Computed values

## Sr<sub>3</sub>VO<sub>4</sub>F in No. 140
PBE+U results
lattice constant a: 6.837 Å
lattice constant c: 11.82 Å

## HfTaMoC<sub>3</sub> in No. 164
r²SCAN results
lattice constant a: 3.179 Å
lattice constant c: 15.48 Å
density: 12.05 g/cm³
mean distance to the nearest neighbour: 2.224 Å
shortest distance from C to its first shell of neighbours: 2.177 Å
longest distance from C to its first shell of neighbours: 2.310 Å

## CuHFCl in R3m, +1% biaxial strain in the (0001) plane
PBE+D3(BJ) results
lattice constant a: 3.892 Å
density: 2.791 g/cm³
mean distance to the nearest neighbour: 1.555 Å
shortest distance from H to its first shell of neighbours: 0.955 Å
longest distance from H to its first shell of neighbours: 0.955 Å
strain normal to the (0001) plane: -0.428 %

## Ta<sub>7</sub>Ni<sub>6</sub>C<sub>8</sub> in No. 175
GGA-PBE results
lattice constant a: 9.615 Å
lattice constant c: 2.997 Å